Computed values

Formula; Space group; Case; Theory; Remark; Result
PdZrSi; Pnma; Bi_Zr center, 1 out of 8; hybrid DFT (HSE06); -; calculated energy of the lowest unoccupied state relative to the highest occupied state 0.000 eV
Sb2Se; P-3m1; neutral Vac_Se center (6-fold site), periodic cell with 36 atoms; vdW-DF2; -; calculated energy of the lowest unoccupied state relative to the highest occupied state 0.000 eV
Sr2Zn2As3; C2/m; Ga substituting for Zn (site 1 of 2), 1 in 12; DFT-PBEsol; -; calculated energy of the lowest unoccupied state relative to the highest occupied state 0.000 eV
GaIn5As2Sb4; Cm; Sn_In center (site 2 of 5), 1 out of 15; AM05; -; calculated energy of the lowest unoccupied state relative to the highest occupied state 0.000 eV
stannite SnHgCu2Se4; I-42m; Ag_Cu center, 1 out of 8; DFT (r2SCAN); -; calculated energy of the lowest unoccupied state relative to the highest occupied state 0.000 eV
SnPb6S7; R-3; -; RS-DDH+SOC; -; calculated energy of the lowest unoccupied state relative to the highest occupied state 0.100 eV
FeLa2LiO6; R-3; Ir_Fe center, 1 out of 4; hybrid DFT (HSE06); not the ground state; "calculated energy of the lowest unoccupied state relative to the highest occupied state 1.372 eV; net spin magnetization integrated over the cell 11 μB; max. atomic spin moment m_s 2.721 μB"
rutile SnO2; P42/mnm; Au substituting for Sn, 1 in 8; SCAN+rVV10; -; calculated energy of the lowest unoccupied state relative to the highest occupied state 0.000 eV
Ba5P4; Cmce; Si substituting for P (next to 1 P), 1 in 16; hybrid DFT (HSE06); -; "calculated energy of the lowest unoccupied state relative to the highest occupied state 0.706 eV; net spin magnetization integrated over the cell 1 μB; max. atomic spin moment m_s 0.145 μB"
Al3GaAs3Sb; Amm2; -; DFT (LDA); -; calculated energy of the lowest unoccupied state relative to the highest occupied state 0.039 eV
CaMgSn; P4/nmm; As substituting for Sn, 1 in 8; vdW-DF2; -; calculated energy of the lowest unoccupied state relative to the highest occupied state 0.000 eV
Sn6Ge7Si3; Pm; -; HSE12; -; calculated energy of the lowest unoccupied state relative to the highest occupied state 0.000 eV